tetragonal Hf2ZrNi4Sb4 in I-42m, #121 by TM -> theoretical energy gap 0.6 eV
trigonal ZrNb2SiC4 in P3m1, #156 by r²SCAN+SOC -> electronic DOS in a window of about ±0.2 eV centered on the Fermi energy 0.186 states/eV per atom
Zr2PtNiSi2 in R3m by GGA-PBEsol -> conduction-band effective mass 1.45 m_0
La4Ir3Ge in Pmm2 by MS-PBEl -> theoretical energy gap 0.0 eV